- Ti2TaNbN4 in R3m, -0.8% biaxial strain in the (0001) plane: r²SCAN D(E) averaged from about 0.2 eV below to about 0.2 eV above E_F 0.422 states/eV per atom, strain energy per atom 1.846 meV per atom, average in-plane normal stress (+ tensile, − compressive) -3.588 GPa
- Cu2BiSbS4 in P2_1/m, uniaxial [010] strain of +2.4%: GGA-PBE harmonic mean of the directional hole effective masses 2.932 m0, strain energy per atom 2.408 meV per atom, uniaxial tensile stress (negative in compression) 1.522 GPa
- 2H-SiC in P63mc, started as wurtzite: non-SCC DFTB (tight binding) relative energy E_rel vs. the P63mc (form 1) polymorph 8.11 meV per atom
- ilmenite-type zinc metagermanate, biaxial ε_∥ = -1%, (10-10) plane: PET-OMAD-S (machine-learned potential) strain energy per atom 1.824 meV per atom, average in-plane normal stress (+ tensile, − compressive) -2.985 GPa